Simulation summary

According to PBEsol, a (001)-oriented alpha-Sr2CrO4 surface (d_slab = 19.1 Å) has a total magnetic moment per atom of 0.3 μB per atom.